crystal	symmetry	system	method	remark	result
wurtzite GaN	-	vacancy on the Ga sublattice, M_tot = 3 μ_B at q = 0, M_tot = 2 μ_B at q = -1	HSE06	the spin is unsure; such values missed their lab check	emission width at 0 K (hole capture at charge -1) 0.36 eV
diamond cubic Si	Fd-3m	interstitial Cu, net spin 0 μB at charge +1 and 1 μB at charge 0	HSE06	depends on the cell's size; such values missed their lab check	emission width at 0 K (electron capture at charge +1) 0.04 eV; emission width at 0 K (hole capture at charge 0) 0.04 eV
monoclinic HfO2	P21/c	interstitial B, net spin 1 μB at charge 0 and 0 μB at charge -1	DD-r2SCAN	one charge is never the lowest (negative U); one vibration describes it poorly; the host also self-traps holes; such values missed their lab check	emission width at 0 K (hole capture at charge -1) 0.42 eV
beta-Ga2O3	C2/m	As incorporated on the O sublattice, O site type: 3 × Ga at mean 1.91 Å, spin polarization 0 μB at q = +1 and 1 μB at q = 0, metastable minimum used for q = +1	DD-r2SCAN	a lower electronic state was found; one charge is never the lowest (negative U); one vibration describes it poorly; the host also self-traps holes; such values missed their lab check	emission width at 0 K (hole capture at charge 0) 0.40 eV
β-Si3N4	P63/m	S incorporated on the N sublattice, N site type: 3 × Si at mean 1.74 Å, spin polarization 1 μB at q = -2 and 0 μB at q = -3, metastable minimum used for q = -2	DD-r2SCAN	it has rearranged away from the named sites; one charge is never the lowest (negative U); a lower electronic state was found; such values missed their lab check	emission width at 0 K (electron capture at charge -2) 0.51 eV; emission width at 0 K (hole capture at charge -3) 0.47 eV
α-quartz SiO2	-	C incorporated on the O sublattice, M_tot = 2 μ_B at q = 0, M_tot = 1 μ_B at q = -1	HISS	such values missed their lab check	emission width at 0 K (electron capture at charge 0) 0.68 eV; emission width at 0 K (hole capture at charge -1) 0.69 eV
diamond-cubic Ge	Fd-3m	Sb on Ge's site next to a vacancy of Ge, net spin 1 μB at charge -2 and 0 μB at charge -3	HSE06	less sure for a partly filled level; depends on the cell's size; such values missed their lab check	emission width at 0 K (electron capture at charge -2) 0.06 eV; emission width at 0 K (hole capture at charge -3) 0.05 eV
alpha-Al2O3	R-3c	Rh interstitial, M_tot = 2 μ_B at q = +1, M_tot = 1 μ_B at q = 0	r2SCAN	such values missed their lab check	emission width at 0 K (hole capture at charge 0) 0.64 eV